Computed values

α-ThSi2-type LaGe$_2$, uniaxial [001] strain of +1% | DFT (r2SCAN) (remark: doubtful) | density of states within about 0.2 eV of the Fermi energy: 0.361 states/eV per atom
ScNbSi [P4/nmm] | PBEsol+SOC | density of states within about 0.4 eV of the Fermi energy: 0.786 states/eV per atom
KTaSe$_2$ [P$\bar{6}$m2] | DFT (r2SCAN) (remark: without LO-TO splitting) | ω$_{max}$(Γ): 262 cm⁻¹
GaAlNP [R3m], under 4 GPa pressure | hybrid DFT (HSE06) | volume: 15.0 Å^3/atom